compound; symmetry; method; result
AsP3O9; Cc; r2SCAN; elastic constant C46 6.6 GPa
Mg5Ga5Al2; C2/m; r2SCAN; "elastic constant C11 72.9 GPa; elastic constant C12 50.4 GPa; elastic constant C13 38.7 GPa; elastic constant C22 87.0 GPa; elastic constant C23 49.9 GPa; elastic constant C33 77.7 GPa"
cubic ScNi2Zn; Fm-3m, no. 225; r2SCAN; "elastic constant C11 149 GPa; elastic constant C12 133 GPa; elastic constant C44 73.0 GPa"
ScOsB2; Pnma; r2SCAN; "elastic constant C44 181 GPa; elastic constant C55 169 GPa; elastic constant C66 92.9 GPa"
orthorhombic Ca2Ni5Cu5; Pmmm, no. 47; r2SCAN; "elastic constant C44 55.0 GPa; elastic constant C55 57.1 GPa; elastic constant C66 66.3 GPa"
trigonal PbThI6; P-31c, no. 163; r2SCAN+rVV10; "elastic constant C11 27.9 GPa; elastic constant C12 12.5 GPa; elastic constant C13 13.9 GPa; elastic constant C33 27.8 GPa; elastic constant C44 11.2 GPa; elastic constant C15 2.4 GPa"
orthorhombic Ba2Pt2Au; Immm, no. 71; r2SCAN; "elastic constant C11 116 GPa; elastic constant C12 67.0 GPa; elastic constant C13 42.8 GPa; elastic constant C22 119 GPa; elastic constant C23 44.4 GPa; elastic constant C33 96.6 GPa"
monoclinic YZn11Ge; C2/m, no. 12; r2SCAN; elastic constant C46 -9.3 GPa
monoclinic RhVTe4; Cm, no. 8; r2SCAN+rVV10; "elastic constant C11 49.6 GPa; elastic constant C12 31.5 GPa; elastic constant C13 22.0 GPa; elastic constant C22 96.5 GPa; elastic constant C23 27.9 GPa; elastic constant C33 93.2 GPa"
triclinic CaLa2CrO6; P-1, no. 2; r2SCAN+U; "elastic constant C45 -4.2 GPa; elastic constant C46 -6.5 GPa; elastic constant C56 17.4 GPa"
tetragonal HfZrTiAl; I-4m2, no. 119; r2SCAN; "elastic constant C11 147 GPa; elastic constant C12 107 GPa; elastic constant C13 61.4 GPa; elastic constant C33 128 GPa; elastic constant C44 67.4 GPa; elastic constant C66 102 GPa"
monoclinic Ta2VC2; C2/m, no. 12; r2SCAN; "elastic constant C11 517 GPa; elastic constant C12 94.8 GPa; elastic constant C13 162 GPa; elastic constant C22 605 GPa; elastic constant C23 137 GPa; elastic constant C33 419 GPa"
rhombohedral BiCu3Se3; R-3, no. 148; r2SCAN; elastic constant C15 -3.3 GPa
monoclinic Na2Si3O7; P2_1/c, no. 14; r2SCAN; elastic constant C46 -4.4 GPa
tetragonal Zr4RhCu; I422, no. 97; r2SCAN; "elastic constant C11 173 GPa; elastic constant C12 133 GPa; elastic constant C13 90.0 GPa; elastic constant C33 173 GPa; elastic constant C44 23.2 GPa; elastic constant C66 13.5 GPa"
LiVO2(IO3)2; P21/c; r2SCAN; "elastic constant C11 81.2 GPa; elastic constant C12 21.1 GPa; elastic constant C13 31.0 GPa; elastic constant C22 64.2 GPa; elastic constant C23 23.9 GPa; elastic constant C33 143 GPa"